the reaction SiCl3CH2CHCH2* → SiCl2CH2CHCH2* + Cl* on Si-terminated NiSi2(111) / rev-vdW-DF2 / Si-Cl distance in the transition state (breaking bond): 2.31 Å / magnitude of the transition state's imaginary frequency (rigid slab): 121 cm-1 / net Bader charge on the adsorbate in the transition state: -1.40 e / zero-point correction to the forward barrier: -0.04 eV
reaction SiH2Cl* → SiH2* + Cl* on Si-terminated ZrSi2(021) (axes c < a < b) / rev-vdW-DF2 (remark: the barrier may be too low, as DFT didn't follow the whole path) / Si-Cl distance in the transition state (breaking bond): 2.65 Å / magnitude of the transition state's imaginary frequency (rigid slab): 57 cm-1 / net Bader charge on the adsorbate in the transition state: -0.67 e / zero-point correction to the forward barrier: -0.03 eV
surface reaction SiClN(CH3)2* → SiN(CH3)2* + Cl* on the Ni-terminated δ-Ni2Si(100) surface (axes b < a < c) / rev-vdW-DF2 / Si-Cl distance in the transition state (breaking bond): 2.60 Å / magnitude of the transition state's imaginary frequency (rigid slab): 84 cm-1 / net Bader charge on the adsorbate in the transition state: 0.16 e / zero-point correction to the forward barrier: -0.04 eV
Cl elimination from adsorbed cyclo[CH(SiCl3)CHCHCHCH] to adsorbed cyclo[CH(SiCl2)CHCHCHCH] plus adsorbed Cl on the Si-terminated CoSi2(111) surface / rev-vdW-DF2 / Si-Cl distance in the transition state (breaking bond): 2.32 Å / magnitude of the transition state's imaginary frequency (rigid slab): 107 cm-1 / net Bader charge on the adsorbate in the transition state: -0.18 e / zero-point correction to the forward barrier: -0.03 eV
SiCl3I(ads) → SiCl2I(ads) + Cl(ads) on Si-terminated C54-phase TiSi2(111) / rev-vdW-DF2 / Si-Cl distance in the transition state (breaking bond): 2.22 Å / magnitude of the transition state's imaginary frequency (rigid slab): 71 cm-1 / net Bader charge on the adsorbate in the transition state: -0.34 e / zero-point correction to the forward barrier: -0.03 eV
elementary step SiCl3F* → SiCl2F* + Cl* on the Si-terminated (011) surface of MnP-type RhSi (axes b < a < c) / rev-vdW-DF2 (remark: further bonds break past the saddle) / Si-Cl distance in the transition state (breaking bond): 2.21 Å / magnitude of the transition state's imaginary frequency (rigid slab): 140 cm-1 / net Bader charge on the adsorbate in the transition state: -0.27 e / zero-point correction to the forward barrier: -0.03 eV
Cl atom transfer from adsorbed SiClOH to the Si-terminated (112) surface of tetragonal WSi2, leaving SiOH* / rev-vdW-DF2 / Si-Cl distance in the transition state (breaking bond): 2.31 Å / magnitude of the transition state's imaginary frequency (rigid slab): 72 cm-1 / net Bader charge on the adsorbate in the transition state: -0.26 e / zero-point correction to the forward barrier: -0.03 eV
Cl transfer from adsorbed SiCl4 to the Ni/Si-terminated NiSi(010) surface (unit cell with b < a < c) to give SiCl3* and Cl* / rev-vdW-DF2 / Si-Cl distance in the transition state (breaking bond): 2.15 Å / magnitude of the transition state's imaginary frequency (rigid slab): 112 cm-1 / net Bader charge on the adsorbate in the transition state: -0.22 e / zero-point correction to the forward barrier: -0.02 eV